First-principles data

Calculations on ZrO2 (polar orthorhombic Pca2₁) doped with Gd on 6.25% of the cation sublattice and charge-balanced by vacancies on 1.56% of O sites (coherent with the (111) plane of the polar phase at 0% biaxial strain, in its own most stable orientation, one SQS supercell (Zr30Gd2O63)) with r²SCAN+rVV10 yield an ECN of Gd of 6.9, an average bond length lav of Gd of 2.326 Å, an ECN of Zr of 6.6, an average bond length lav of Zr of 2.144 Å, an ECN of O of 3.4 and an average bond length lav of O of 2.149 Å.
With r²SCAN+rVV10, we obtain for tetragonal (P42/nmc) HfO2 with Gd on 6.25% of the cation sites and compensating vacancies on 1.56% of the O sites (clamped to the polar phase's (111) plane at -2% biaxial strain, in its own lowest orientation, one quasi-random Hf30Gd2O63 cell) (remark: the tetragonal cell is distorted, and is tetragonal only on average) an ECN of Gd of 7.2, an average bond length lav of Gd of 2.346 Å, an ECN of Hf of 6.5, an average bond length lav of Hf of 2.122 Å, an ECN of O of 3.3 and an average bond length lav of O of 2.132 Å.
With r²SCAN+rVV10, we obtain for monoclinic P21/c ZrO2 co-doped with Gd (3.12%) and Ta (3.12%) on the cation sublattice (fully relaxed, single Zr30GdTaO64 SQS) an ECN of Gd of 6.8, an average bond length lav of Gd of 2.281 Å, an ECN of Zr of 6.7, an average bond length lav of Zr of 2.143 Å, an ECN of Ta of 6.6 and an average bond length lav of Ta of 2.046 Å.
With r²SCAN+rVV10, we obtain for antipolar orthorhombic (Pbca) ZrO2 with Gd on 3.12% of the cation sites and Nb on 3.12% of the cation sites (stress-free, one quasi-random Zr30GdNbO64 cell) an ECN of Gd of 6.9, an average bond length lav of Gd of 2.295 Å, an ECN of Zr of 6.8, an average bond length lav of Zr of 2.150 Å, an ECN of Nb of 6.6 and an average bond length lav of Nb of 2.051 Å.
With r²SCAN+rVV10, we obtain for antipolar o-Hf0.5Zr0.5O2 (Pbca) with 6.25% Gd cation substitution compensated by 1.56% vacancies on the O sublattice (coherent with the (001) plane of the polar phase at -2% biaxial strain, in its own most stable orientation, one SQS supercell (Hf15Zr15Gd2O63)) an ECN of Gd of 6.4, an average bond length lav of Gd of 2.291 Å, an ECN of Hf of 6.8, an average bond length lav of Hf of 2.133 Å, an ECN of Zr of 6.7 and an average bond length lav of Zr of 2.145 Å.
Calculations on polar orthorhombic (Pca2_1) HfO2, Gd on 3.12% of cation sites, Sc on 3.12% of cation sites, compensating O vacancies on 1.56% of O sites (fully relaxed, single Hf30GdScO63 SQS) with r²SCAN+rVV10 yield an ECN of Gd of 6.7, an average bond length lav of Gd of 2.287 Å, an ECN of Hf of 6.7, an average bond length lav of Hf of 2.129 Å, an ECN of Sc of 5.8 and an average bond length lav of Sc of 2.116 Å.
Calculations on (Gd, Ti)-codoped Pbcn HfO2 with 12.5% Gd and 6.25% Ti on the cation sublattice and 3.12% compensating vacancies on the O sublattice (fully relaxed, single Hf26Gd4Ti2O62 SQS) with r²SCAN+rVV10 yield an ECN of Gd of 5.9, an average bond length lav of Gd of 2.290 Å, an ECN of Hf of 5.6, an average bond length lav of Hf of 2.074 Å, an ECN of Ti of 4.5 and an average bond length lav of Ti of 1.903 Å.
With r²SCAN+rVV10, we obtain for monoclinic (P21/c) Hf0.5Zr0.5O2 with Gd on 3.12% of the cation sites, Sc on 3.12% of the cation sites and compensating vacancies on 1.56% of the O sites (stress-free, one quasi-random Hf15Zr15GdScO63 cell) an ECN of Gd of 6.7, an average bond length lav of Gd of 2.279 Å, an ECN of Hf of 6.7, an average bond length lav of Hf of 2.127 Å, an ECN of Zr of 6.6 and an average bond length lav of Zr of 2.138 Å.